DFT results

Calculations on trigonal VO2H2 (#164) with r2SCAN+rVV10 yield a volume of 8.0 Å³/atom.
Calculations on orthorhombic cesium silver fluoride CsAg2F5 (#65) with r2SCAN yield a density of 5.41 g/cm³, an energy above competing phases of 24 meV/atom and a cohesive energy of 3.13 eV/atom.
Calculations on rhombohedral silver zirconium fluoride Ag7ZrF15 (#160) with r2SCAN (remark: the magnetic order is undecided) yield a net moment of 0.17 μB/atom.
When AgCd2GaS4 (orthorhombic) is measured, the optical gap is 2.15 eV (300 K, n-type). With HSEsol, we obtain for tetragonal silver cadmium gallium sulfide AgCd2GaS4 (#82) a theoretical band gap of 1.91 eV.
With HSE06, we obtain for orthorhombic AgSH (#19) a theoretical band gap of 2.28 eV.
Calculations on tetragonal KMnBi intermetallic (#129) with PBE yield a volume of 31.4 Å³/atom.
With r2SCAN, we obtain for trigonal thallium lead oxide Tl4PbO3 (#156) a net moment of 0.00 μB/atom.
With r2SCAN, we obtain for monoclinic BaSiO3 (#4) an electronic permittivity by r2SCAN of 2.77.